DFT results

perovskite BaZrO₃ with 1 Zr substituting for Ba and 1 Ba vacancy per 8 formula units, most stable configuration found, relaxed to zero stress, Pmm2, a_pc ≤ b_pc ≤ c_pc / LDA (remark: the same calculation in r2SCAN+rVV10 missed its lab check; the cell is polar, so this may be a frozen ferroelectric's response) / soft-mode wavenumber along a 233 cm^-1 / soft-mode frequency along the b axis 91 cm^-1 / soft TO mode frequency for E ∥ c 61 cm^-1 / soft-mode fraction of the ionic dielectric constant along a 0.27 / soft-mode fraction of the ionic dielectric tensor component ε_ion,bb 0.14 / soft-mode fraction of the ionic dielectric constant along c 0.18
(Zn, Ta) co-doped BaTiO₃ perovskite (1 Zn and 2 Ta on Ti sites per 8 f.u.), stress-free monoclinic Cm phase, most stable ordering found, pseudocubic frame with a ≤ b ≤ c / r2SCAN+rVV10 (remark: this method missed its lab check; the cell is polar, so this may be a frozen ferroelectric's response) / soft-mode wavenumber along a 106 cm^-1 / soft-mode frequency along the b axis 89 cm^-1 / soft TO mode frequency for E ∥ c 89 cm^-1 / soft-mode fraction of the ionic dielectric constant along a 0.34 / soft-mode fraction of the ionic dielectric tensor component ε_ion,bb 0.15 / soft-mode fraction of the ionic dielectric constant along c 0.15
rocksalt CaO with 1 Ca replaced by Ba in a supercell of 16 formula units, σ = 0, SG Im-3m, axes labelled so that a_pc ≤ b_pc ≤ c_pc / r2SCAN+rVV10 (remark: this method missed its lab check) / soft-mode wavenumber along a 238 cm^-1 / soft-mode frequency along the b axis 238 cm^-1 / soft TO mode frequency for E ∥ c 238 cm^-1 / soft-mode fraction of the ionic dielectric constant along a 0.64 / soft-mode fraction of the ionic dielectric tensor component ε_ion,bb 0.64 / soft-mode fraction of the ionic dielectric constant along c 0.64
perovskite CaTiO3 with 1 Mg for Ti and 1 W for Ti in 8 formula units, lowest arrangement found, stress-free, space group P1, pseudocubic axes a ≤ b ≤ c / r2SCAN+rVV10 (remark: this method missed its lab check; the cell is polar, so this may be a frozen ferroelectric's response) / soft-mode wavenumber along a 108 cm^-1 / soft-mode frequency along the b axis 57 cm^-1 / soft TO mode frequency for E ∥ c 57 cm^-1 / soft-mode fraction of the ionic dielectric constant along a 0.11 / soft-mode fraction of the ionic dielectric tensor component ε_ion,bb 0.13 / soft-mode fraction of the ionic dielectric constant along c 0.53
perovskite SrHfO3 with 1 W for Hf and 1 Sr vacancy in 8 formula units, lowest arrangement found, stress-free, space group P1, pseudocubic axes a ≤ b ≤ c / LDA (remark: the same calculation in r2SCAN+rVV10 missed its lab check; the cell is polar, so this may be a frozen ferroelectric's response) / soft-mode wavenumber along a 70 cm^-1 / soft-mode frequency along the b axis 215 cm^-1 / soft TO mode frequency for E ∥ c 168 cm^-1 / soft-mode fraction of the ionic dielectric constant along a 0.09 / soft-mode fraction of the ionic dielectric tensor component ε_ion,bb 0.09 / soft-mode fraction of the ionic dielectric constant along c 0.08
perovskite CaTiO3 with 1 C for Ti in 8 formula units, stress-free, space group P1, pseudocubic axes a ≤ b ≤ c / r2SCAN+rVV10 (remark: this method missed its lab check; the cell is polar, so this may be a frozen ferroelectric's response) / soft-mode wavenumber along a 103 cm^-1 / soft-mode frequency along the b axis 117 cm^-1 / soft TO mode frequency for E ∥ c 87 cm^-1 / soft-mode fraction of the ionic dielectric constant along a 0.14 / soft-mode fraction of the ionic dielectric tensor component ε_ion,bb 0.32 / soft-mode fraction of the ionic dielectric constant along c 0.21